Compound & System & Functional & Remark & Activation barrier (from the adsorbed state) [eV] & Transition-state energy (relative to the separated reactants) [eV] & Reverse barrier (from the adsorbed products) [eV] \\
\hline
α-cristobalite SiO2(101) with 4.9 single silanols per nm² & reaction O-W(NtBu)2(NMe2)* + H2S → O-W(NtBu)2(SH)* + HNMe2 (co-reactant's ligand exchange; following O-H* + W(NtBu)2(NMe2)2 → O-W(NtBu)2(NMe2)* + HNMe2; the grafted W is bonded to one O of the surface), 1.63 nm² cell & r²SCAN+rVV10 & this method missed its lab check on barriers; a lower path may exist & 1.03 & 0.52 & 1.38 \\